Simulation summary

Compound & Symmetry & Method & Result \\
\hline
V2MoRu & Fm-3m, cubic & r2SCAN meta-GGA & V-3d N(EF) per eV per V atom 0.35; Mo-4d N(EF) per eV per Mo atom 0.25; Ru-4d N(EF) per eV per Ru atom 0.13 \\
Ba2Pt3Ga5 & Ibam, orthorhombic & r2SCAN meta-GGA & absorption cross section per unit volume of a small sphere in water from 400 to 700 nm 23 μm²/μm³; absorption cross section per unit volume of a small sphere in water from 700 to 1350 nm 5.4 μm²/μm³ \\
Cu2FeGeS4 & Pmn21, orthorhombic & r2SCAN meta-GGA & elastic constant C11 135 GPa; elastic constant C12 58.4 GPa; elastic constant C13 47.7 GPa; elastic constant C22 126 GPa; elastic constant C23 49.9 GPa; elastic constant C33 159 GPa \\
Sr2NiPt3Ga4 & P-4m2, tetragonal & r2SCAN meta-GGA & N(EF) 0.51 per eV per atom \\